{"compound": "tetragonal Fr2AsOF5 (100)", "space_group": "#107", "system": "film 12.7 angstroms in thickness", "method": "DFT-HSE06", "calculated band gap [eV]": 5.1}
{"compound": "monoclinic ordered La2Rh2In0.5Ga0.5", "space_group": "#12", "method": "SevenNet-l3i5 (machine-learned potential)", "elastic-constant Debye temperature TD [K]": 159.0}
{"compound": "hexagonal AlCuMg14", "space_group": "#187", "system": "neutral vacancy on the magnesium sublattice (next to 2 Al and 10 Mg), calculated in a cell of 48 atoms", "method": "r²SCAN+D3(BJ)", "electronic DOS in a window of about ±0.4 eV centered on the Fermi energy [states/eV per atom]": 0.328}
{"compound": "AgCd2GaS4", "space_group": "I-42m", "method": "DFT-r2SCAN", "hole eff. mass (directional harmonic avg.) [m_0]": 0.549}
{"compound": "monoclinic La6SiP2S3", "space_group": "#12", "system": "neutral phosphorus-on-sulfur antisite defect (site 1 of 2), relative to the pure elements, supercell of 36 atoms", "method": "DFT-r2SCAN", "E_form [eV]": 1.4}
{"compound": "tetragonal GaPd4Y5 (110)", "space_group": "#123", "system": "film 9.8 angstroms in thickness", "method": "DFT-HSE06", "E_vac − EF [eV]": 3.2}
{"compound": "monoclinic Al3Cu2La3", "space_group": "#11", "system": "nickel at the copper position, 1 of 8 replaced", "method": "DFT-HSE06", "energy of substitution [eV]": -0.1}
{"compound": "ScIn2Ga2N5", "space_group": "Cm", "method": "PET-MAD-S 1.6+D3(BJ) (machine-learned potential)", "volume [Å³ per atom]": 13}
{"compound": "tetragonal AgLiCl2", "space_group": "#115", "system": "neutral interstitial argon, calculated in a cell of 32 atoms", "method": "DFT-HSE06", "calculated largest energy gap near the Fermi level [eV]": 3.933, "calculated gap between the highest occupied and lowest unoccupied levels [eV]": 3.933}
{"compound": "rhombohedral PdPt2Co (11-20)", "space_group": "#166", "system": "film 8.1 angstroms in thickness", "method": "DFT-HSE06", "electronic DOS in a window of about ±0.2 eV centered on the Fermi energy [states/eV per atom]": 0.380, "degree of spin polarisation around EF [%]": -41.37, "max. atomic spin moment ms [μ_B]": 2.485}
{"compound": "stannite Cu2ZnGeSe4", "space_group": "I-42m", "system": "Sb substituting for Zn, 1 in 4", "method": "DFT-HSE06", "remark": "doubtful: it includes the strain energy of another functional's geometry", "energy of substitution [eV]": 3.3}
{"compound": "trigonal Sn2InPd2Au", "space_group": "#164", "method": "DFT-PBEsol", "volume [Å³ per atom]": 19}
{"compound": "Ta2Co", "space_group": "I4/mcm", "system": "Al substituting for Co, 1 in 8", "method": "DFT-HSE06", "energy of substitution [eV]": 0.0}
{"compound": "monoclinic Rb2P2MnS6 (010)", "space_group": "#14", "system": "film 12.2 angstroms in thickness", "method": "DFT-HSE06", "net magnetization [μB per atom]": 0.5}
{"compound": "Nb5S2", "space_group": "P-1", "system": "neutral Nb vacancy (4-fold site), 28-atom cell", "method": "DFT-r2SCAN", "electronic DOS in a window of about ±0.4 eV centered on the Fermi energy [states/eV per atom]": 0.679}
{"compound": "Mg2TiAu3", "space_group": "P4/mmm", "system": "(101) surface, 12.0 Å film", "method": "DFT-HSE06", "E_vac − EF [eV]": 3.9}